DFT results

Q: What does LDA on r²SCAN+rVV10 geometries give for a free-standing wurtzite (P6_3mc) ZnO(101̄0) slab with 6 cation layers (2×1 cell, bare, doped with 1 Be for Zn per 34 Å² cell, dopants in the outermost cation layer) (remark: not checked against measurements)?
A: The solution energy (taking up wurtzite BeO and giving off wurtzite ZnO) is 0.322 eV per Be and the doping-induced shift of the dopant-side vacuum level relative to the far-side vacuum level is -0.10 eV.

Q: What does LDA on r²SCAN+rVV10 geometries give for anatase TiO₂ (101) (bulk I41/amd, free-standing slab, 6 cation layers) (2×1 cell, bare, doped with 1 Be for Ti and 1 O vacancy per 39 Å² cell, dopants in the outermost cation layer) (remark: not checked against measurements)?
A: The solution energy (taking up wurtzite BeO and giving off rutile TiO2) is 1.407 eV per Be and the doping-induced shift of the dopant-side vacuum level relative to the far-side vacuum level is 0.12 eV.